Simulation summary

manganese iron cobalt silicide (Mn3Fe4Co2Si3) in Imm2
functional: DFT (PBE)
mass density: 7.46 g cm⁻³
decomposition energy (negative if stable): 10 meV atom⁻¹
cohesive energy: 4.95 eV per atom
DOS at E_F: 0.75 per eV per atom

lanthanum europium scandium oxide (LaEuScO4) in I4mm
functional: r2SCAN meta-GGA
average volume per atom: 14 A^3/atom

InOsO4 in I41md
functional: r2SCAN meta-GGA
maximum altermagnetic spin splitting: 0.53 eV
average altermagnetic spin splitting: 0.114 eV
energy of the lowest non-altermagnetic order relative to the lowest altermagnetic order: 117.3 meV per magnetic atom

cobalt hydride (Co2H) in Pnnm
functional: DFT (PBE)
largest site-resolved magnetic moment: 1.46 μB
volume magnetization μ_0M: 1.46 T
unsigned degree of spin polarisation at E_F: 57 %
energy of the lowest non-ferromagnetic order relative to the ferromagnetic state: 123 meV per magnetic atom

intermetallic CsKSn2Bi2 in P3m1
functional: HSE06 hybrid DFT
calculated E_g (direct): 0.30 eV
mass density: 5.53 g cm⁻³
decomposition energy (negative if stable): 6 meV atom⁻¹

A-type Lu2O3 in P-3m1
functional: HSE06 hybrid DFT
net magnetization: 0.0 Bohr magnetons per atom

chromium fluoride (Cr3F8) in Pm
functional: r2SCAN+U
largest site-resolved magnetic moment: 2.87 μB
volume magnetization μ_0M: 0.00 T
energy of the lowest non-ferromagnetic order relative to the ferromagnetic state: -83 meV per magnetic atom

CaIrO3-type Mn2O3
functional: r2SCAN meta-GGA
net magnetization: 0.0 Bohr magnetons per atom

intermetallic SrAg2 in Imma
functional: DFT (PBE)
mass density: 6.38 g cm⁻³
decomposition energy (negative if stable): -47 meV atom⁻¹
cohesive energy: 2.53 eV per atom
DOS at E_F: 0.356 per eV per atom

intermetallic YCo3Ga2 in P6/mmm
functional: r2SCAN meta-GGA
largest site-resolved magnetic moment: 1.86 μB
volume magnetization μ_0M: 0.00 T
unsigned degree of spin polarisation at E_F: 0.0 %
energy of the lowest non-ferromagnetic order relative to the ferromagnetic state: -12 meV per magnetic atom

K2CoO3 in Cmcm
functional: r2SCAN meta-GGA
net magnetization: 0.0 Bohr magnetons per atom

Ag2TcI2Cl4 in I4/mmm
functional: r2SCAN+rVV10
formation energy per atom: -0.6 eV per atom

Tl2SeO3 in P-3m1
functional: r2SCAN+rVV10
formation energy per atom: -0.9 eV per atom

K4HgP2 in R-3m
functional: HSE06 hybrid DFT
formation energy per atom: -0.4 eV per atom

cesium copper arsenide (Cs2CuAs) in Cmcm
functional: HSE06 hybrid DFT
average volume per atom: 36 A^3/atom

potassium bismuth arsenide (K2BiAs) in P212121
functional: r2SCAN+rVV10
net magnetization: 0.0 Bohr magnetons per atom

lutetium gallium tungsten oxide (LuGaWO6) in P312
functional: DD-r2SCANH with spin-orbit coupling
excess of the smallest direct bandgap over the fundamental bandgap at the DD-r2SCANH level: 0.08 eV

Na2RuSbO6 in R-3
functional: HSE06 hybrid DFT
calculated energy band gap: 2.4 eV

KYPdSn in F-43m
functional: r2SCAN meta-GGA
formation energy per atom: -0.3 eV per atom

Li3AsO4 in Pmn21
functional: r2SCAN meta-GGA
mass density: 3.20 g cm⁻³
decomposition energy (negative if stable): -146 meV atom⁻¹
cohesive energy: 4.46 eV per atom
expt.: density = 3.07 g/cm³ (orthorhombic, 288 K)

KClO4 in P21/m
functional: r2SCAN meta-GGA
net magnetization: 0.0 Bohr magnetons per atom

zirconium tin selenide (ZrSnSe3) in Pnma, gap: HSE06, wavelength: 589, thickness: 500
functional: r2SCAN+rVV10
calculated Kane energy at the minimum direct band gap: 0.04 eV

HgAuSBr in Pbcm
functional: HSE06 hybrid DFT
calculated E_g (direct): 2.80 eV

CeCo2AsN in Cmcm
functional: r2SCAN meta-GGA
average volume per atom: 14 A^3/atom